DFT results

Li-Pt compound LiPt7 (Fm-3m) | r2SCAN | C_abs/V of a small sphere in water (400–700 nm): 13 μm²/μm³ | C_abs/V of a small sphere in water (700–1350 nm): 1.8 μm²/μm³
lanthanum nickel selenide (La2NiSe) (Cmcm) | r2SCAN+rVV10 | C_abs/V of a small sphere in water (400–700 nm): 28 μm²/μm³ | C_abs/V of a small sphere in water (700–1350 nm): 8.2 μm²/μm³
strontium iridium antimonide (SrIrSb2) (Immm) | r2SCAN+rVV10 | C_abs/V of a small sphere in water (400–700 nm): 15 μm²/μm³ | C_abs/V of a small sphere in water (700–1350 nm): 7.9 μm²/μm³
Y-Rh-Zn compound Y4Rh2Zn (P4/mmm) | r2SCAN | C_abs/V of a small sphere in water (400–700 nm): 22 μm²/μm³ | C_abs/V of a small sphere in water (700–1350 nm): 5.9 μm²/μm³
Sr-Ag-In-Al compound Sr2Ag3InAl4 (P-4m2) | r2SCAN | C_abs/V of a small sphere in water (400–700 nm): 23 μm²/μm³ | C_abs/V of a small sphere in water (700–1350 nm): 5.9 μm²/μm³
Pt-Cu-Au compound PtCuAu2 (P4/mmm) | r2SCAN | C_abs/V of a small sphere in water (400–700 nm): 19 μm²/μm³ | C_abs/V of a small sphere in water (700–1350 nm): 5.1 μm²/μm³
Mg-Sn compound MgSn3 (I4/mmm) | r2SCAN | C_abs/V of a small sphere in water (400–700 nm): 4.6 μm²/μm³ | C_abs/V of a small sphere in water (700–1350 nm): 1.6 μm²/μm³
Y6P5 (C2/m) | r2SCAN | C_abs/V of a small sphere in water (400–700 nm): 13 μm²/μm³ | C_abs/V of a small sphere in water (700–1350 nm): 8.1 μm²/μm³
Nb5S2 (I4/mmm) | r2SCAN+rVV10 | C_abs/V of a small sphere in water (400–700 nm): 14 μm²/μm³ | C_abs/V of a small sphere in water (700–1350 nm): 4.1 μm²/μm³
ZrPtP (P-6m2) | r2SCAN | C_abs/V of a small sphere in water (400–700 nm): 11 μm²/μm³ | C_abs/V of a small sphere in water (700–1350 nm): 5.6 μm²/μm³
strontium palladium telluride (SrPd4Te2) (P4_2/mnm) | r2SCAN | C_abs/V of a small sphere in water (400–700 nm): 20 μm²/μm³ | C_abs/V of a small sphere in water (700–1350 nm): 6.2 μm²/μm³
strontium gold tin germanide (Sr2Au3SnGe4) (P-4m2) | r2SCAN | C_abs/V of a small sphere in water (400–700 nm): 17 μm²/μm³ | C_abs/V of a small sphere in water (700–1350 nm): 5.8 μm²/μm³
Y3RhPt2Al2Sn (Amm2) | r2SCAN | C_abs/V of a small sphere in water (400–700 nm): 15 μm²/μm³ | C_abs/V of a small sphere in water (700–1350 nm): 7.1 μm²/μm³
barium copper silicide (BaCu2Si2) (Cmcm) | r2SCAN | C_abs/V of a small sphere in water (400–700 nm): 20 μm²/μm³ | C_abs/V of a small sphere in water (700–1350 nm): 6.8 μm²/μm³
In1 P2 S3 Sc6 (C2/m) | r2SCAN | C_abs/V of a small sphere in water (400–700 nm): 22 μm²/μm³ | C_abs/V of a small sphere in water (700–1350 nm): 9.0 μm²/μm³
La-Ir-Pt compound La6IrPt5 (C2/m) | r2SCAN | C_abs/V of a small sphere in water (400–700 nm): 15 μm²/μm³ | C_abs/V of a small sphere in water (700–1350 nm): 6.2 μm²/μm³
hafnium zirconium niobium nitride (Hf3Zr2NbN6) (C2/m) | r2SCAN | C_abs/V of a small sphere in water (400–700 nm): 40 μm²/μm³ | C_abs/V of a small sphere in water (700–1350 nm): 1.7 μm²/μm³
mercury protactinium fluoride (Hg2PaF6) (P-31m) | r2SCAN | C_abs/V of a small sphere in water (400–700 nm): 2.2 μm²/μm³ | C_abs/V of a small sphere in water (700–1350 nm): 25 μm²/μm³
praseodymium zinc germanide (Pr2Zn3Ge6) (Cmcm) | r2SCAN | C_abs/V of a small sphere in water (400–700 nm): 9.0 μm²/μm³ | C_abs/V of a small sphere in water (700–1350 nm): 3.5 μm²/μm³
strontium yttrium magnesium telluride (Sr3Y3MgTe8) (R-3m) | r2SCAN+rVV10 | C_abs/V of a small sphere in water (400–700 nm): 2.4 μm²/μm³ | C_abs/V of a small sphere in water (700–1350 nm): 1.8 μm²/μm³
La-Pd-In compound LaPd6In6 (Immm) | r2SCAN | C_abs/V of a small sphere in water (400–700 nm): 20 μm²/μm³ | C_abs/V of a small sphere in water (700–1350 nm): 4.8 μm²/μm³
Y-Fe-Al compound YFe8Al4 (I4/mmm) | r2SCAN | C_abs/V of a small sphere in water (400–700 nm): 18 μm²/μm³ | C_abs/V of a small sphere in water (700–1350 nm): 3.8 μm²/μm³
tantalum molybdenum arsenide (Ta4MoAs4) (I4/m) | r2SCAN | C_abs/V of a small sphere in water (400–700 nm): 13 μm²/μm³ | C_abs/V of a small sphere in water (700–1350 nm): 4.7 μm²/μm³
Rh4CuZn3 (I4/mmm) | r2SCAN | C_abs/V of a small sphere in water (400–700 nm): 20 μm²/μm³ | C_abs/V of a small sphere in water (700–1350 nm): 5.5 μm²/μm³
Sc2Pt4InGe (Amm2) | r2SCAN | C_abs/V of a small sphere in water (400–700 nm): 15 μm²/μm³ | C_abs/V of a small sphere in water (700–1350 nm): 5.0 μm²/μm³
lanthanum tin nitride (La10Sn4N3) (I4/mmm) | r2SCAN | C_abs/V of a small sphere in water (400–700 nm): 18 μm²/μm³ | C_abs/V of a small sphere in water (700–1350 nm): 8.0 μm²/μm³
V-Rh-Cu compound V2Rh9Cu (P4/mmm) | r2SCAN | C_abs/V of a small sphere in water (400–700 nm): 6.2 μm²/μm³ | C_abs/V of a small sphere in water (700–1350 nm): 1.8 μm²/μm³
iron gallium silicide (Fe2GaSi) (P4/mmm) | r2SCAN | C_abs/V of a small sphere in water (400–700 nm): 15 μm²/μm³ | C_abs/V of a small sphere in water (700–1350 nm): 8.0 μm²/μm³
CaNi (Cmcm) | r2SCAN | C_abs/V of a small sphere in water (400–700 nm): 18 μm²/μm³ | C_abs/V of a small sphere in water (700–1350 nm): 7.0 μm²/μm³
NaTlAu2Te2 (P-3m1) | r2SCAN+rVV10 | C_abs/V of a small sphere in water (400–700 nm): 7.7 μm²/μm³ | C_abs/V of a small sphere in water (700–1350 nm): 3.3 μm²/μm³
ScSn5 (Cmmm) | r2SCAN | C_abs/V of a small sphere in water (400–700 nm): 9.2 μm²/μm³ | C_abs/V of a small sphere in water (700–1350 nm): 2.1 μm²/μm³
lanthanum rhodium phosphide (La3Rh4P4) (Immm) | r2SCAN | C_abs/V of a small sphere in water (400–700 nm): 12 μm²/μm³ | C_abs/V of a small sphere in water (700–1350 nm): 5.3 μm²/μm³